First-principles data

## gaseous GeCl3(Me-amd)⁻, doublet, anion of: trichloro(N,N'-dimethylacetamidinato)germane
ωB97X-D3(BJ) results
smallest angle between Ge–Cl and Ge–N bonds at the same Ge atom: 85 deg
maximum bond angle θ(Cl-Ge-N): 157 deg
N–Ge–N interatomic angle: 62 deg